Simulation summary

formula; space group; case; method; remark; result
SrF2(111); -; reaction Sr* + 2 F* + NH3(g) → Sr vacancy + SrF2(NH3)(g) at a top Sr atom (originally bonded to 7 F), cell area 1.29 nm²; RPBE//r2SCAN+rVV10; not checked against measurements; total reaction energy per atom removed 4.39 eV
ZrO2(-111) (monoclinic, hydroxylated, bridging OH at 4.5 nm⁻²); -; C atom (bonded to 3 H and S) of intact adsorbed MeSH, adsorbed at an areal density of 0.75/nm²; r2SCAN on r2SCAN+rVV10 geometries; at best metastable, as a reacted form is lower; "C Bader charge (ground state) -0.09 e; final-state Bader charge of C, including the core-hole charge -1.13 e; increase in the adsorbate's Bader electron population with the core hole (an overestimate of the charge transfer) 0.15"
corundum (aluminium oxide); -; C replacing Al next to La replacing Al (C_Al–La_Al), charge -1, atom: C with 2 O at 1.36 to 1.38 Å and 1 La at 2.93 Å, part of the defect; r2SCAN ΔSCF; "such values missed their lab check; less sure, as charge may have moved towards the hole"; "C 1s binding energy minus that of carbon substituting for aluminum in charge state +1 -5.08 eV; final-state screening term in ΔEB(C 1s) relative to C_Al(q = +1) -0.03 eV"
ZrCpCl3* + AlI3* → ZrCpCl2* + AlClI3* on Al-terminated D0_23-ZrAl3(110); -; -; harmonic transition-state theory on r2SCAN+rVV10//rev-vdW-DF2; "the same calculation in rev-vdW-DF2 missed its lab check on barriers; the saddle has no imaginary mode on a rigid slab; the saddle is mainly another motion than the bond's breaking; further bonds break past the saddle"; "common logarithm of the rate constant of the forward reaction in s⁻¹ per site, at 200 °C and unit coverages 7.2; common logarithm of the rate constant of the forward reaction in s⁻¹ per site, at 300 °C and unit coverages 8.3; common logarithm of the rate constant of the forward reaction in s⁻¹ per site, at 400 °C and unit coverages 8.9; log10 of the reverse rate constant in s⁻¹ at 300 °C, per site at unit coverages 13.1"
α-quartz silicon dioxide; P3221, #154; Sn replacing Si next to Cu in an interstitial position (Sn_Si–Cu_i), charge +2, spin 1/2, about C1 symmetry, nucleus: Sn with 4 O at 1.86 to 2.00 Å, part of the defect, 2.98 Å from the atom with the most spin; HSE06 hybrid DFT; -; "Voronoi spin population of the atom 0.001 electrons; s-projected spin magnetization within the atom's PAW sphere -0.001 electrons; d-orbital spin population in the atom's PAW sphere -0.001 electrons"
zircon-type ZrSiO4; -; La replacing Zr (La_Zr), charge +1, spin 1, about C1 symmetry, nucleus: Zr with 8 O at 2.05 to 2.31 Å, 2.11 Å from the atom with the most spin; r2SCAN on HSE06 geometries; "the defect's images may have set the spin's place; the isotropic part is numerically unsure by about 3 MHz; the isotropic part lacks core polarization; in a test radical the isotropic part was over 25% off the all-electron value"; isotropic hyperfine parameter a for zirconium-91 4.48 MHz
gaseous BMeBr2; -; name: dibromo(methyl)borane; G0W0@ωB97X-D3(BJ)//ωB97X-D3(BJ); not checked against measurements; "binding energy of the occupied level numbered 10 from the HOMO, degenerate sets counted once 23.2 eV; binding energy of the occupied level numbered 11 from the HOMO, degenerate sets counted once 24.2 eV; binding energy of the occupied level numbered 12 from the HOMO, degenerate sets counted once 25.1 eV"
amorphous In-Ga-Zn-O (In:Ga:Zn = 5:1:6); -; "In atom (bonded to 6 O; 3.92 Å from the defect) at an O vacancy holding two H (charge +2; as one H on metal and a hydroxyl; the missing O was bonded to 4 Zn; nearest metals Zn at 1.9 Å, Zn at 1.9 Å, Zn at 2.0 Å, Zn at 2.0 Å and Ga at 3.6 Å)"; LAK on r2SCAN geometries; "such values missed their lab check, which had only other elements; a learned potential made the glass"; C_Q (e²qQ/h) of ¹¹⁵In 227 MHz
monoclinic HfO2; P21/c; Hg on Hf's site, charge -3, spin 1/2, about C1 symmetry; r2SCAN on HSE06 geometries; this charge is never the stable one; "summed spin population Σρ(Hf) 0.11 electrons; summed spin population Σρ(Hg) 0.43 electrons; summed spin population Σρ(O) 0.46 electrons"
H3O⁺-mediated Y–O bond hydrolysis in Y(OH)F(H2O)–OY(OH)2(H2O) (Y2O3 cluster model) in aqueous solution; -; microsolvated by 3 additional H2O, c(etchant) = 1 mol/L, bond hydrolysis; PBE0-D3(BJ)/SMD//B3LYP-D4; "this method missed its lab check; the metal has fewer neighbors than in many solids, so may react far more easily than its film; the metal may hold too few waters; ωB97M-V's barriers on metals are below measured ones; forms with a further bridge, which can be much lower, were left out"; "maximum Gibbs energy rise from the reactants or any minimum to a later transition state at 25 °C 40.3 kJ mol⁻¹; log10 of the per-bond transition state theory rate in s⁻¹ at 25 °C in 1 M etchant 5.7"
trinickel silicide (Ni3Si); Pm-3m, #221; Cr replacing Si (Cr_Si); r2SCAN meta-GGA; -; "q_Bader(Cr) 0.88 e; Cr magnetic moment 2.15 μ_B; Ω_rel 2.2 Å^3; minimum Cr-Ni distance 2.47 Å"
Li-Ti co-doped wurtzite GaN with 2.08% Li and 4.17% Ti on the cation sites; -; fully relaxed Ga45Ti2LiN48 supercell, one special quasi-random structure; r2SCAN+rVV10; -; "average bond length of Ti 1.925 Å; average bond length of Li 2.022 Å"
gaseous CF2Br; -; name: bromodifluoromethyl radical; G0W0@ωB97X-D3(BJ)//ωB97X-D3(BJ); not checked against measurements; "binding energy of the occupied level numbered 13 from the HOMO, degenerate sets counted once 26.3 eV; binding energy of the occupied level numbered 14 from the HOMO, degenerate sets counted once 38.8 eV; binding energy of the occupied level numbered 15 from the HOMO, degenerate sets counted once 40.5 eV"
a free-standing (011) film of 8 cation layers cut from polar orthorhombic (Pca21) Hf0.5Zr0.5O2; -; polar axis c, Hf and Zr in alternate planes, with 3 × (O replaced by NH) on each face per 37 Å² cell; r2SCAN on r2SCAN+rVV10 geometries; "not checked against measurements; includes the effect of the field from its faces' net charge; the bare film is only metastable; it may have no barrier to the lower form; only metastable"; substitution energy relative to the clean slab, per O replaced by NH, with NH3 as reactant and H2O as by-product (negative if exothermic) 1.015 eV
the second intermediate in the aqueous cleavage of the Si-N bond of Si(OH)3-NHSiH3 (a cluster model of silicon nitride) by F⁻; -; "2 further explicit waters, etchant at 1 mol/L, associative path; at this point: adduct"; B3LYP-D4/C-PCM; -; "Si–N_LG distance (LG: leaving group) 2.000 Å; Si–F bond distance (new bond) 1.711 Å; angle subtended at the central atom by the added group and the leaving group 176 °"
ferroelectric LiTaO3; R3c; Pd on Ta's site, in the growth that favours it most, with chemical potentials relative to the elements of -0.08 eV for Pd and -8.51 eV for Ta; r2SCAN with HSE06 band edges; not checked against measurements; midgap formation energy 1.70 eV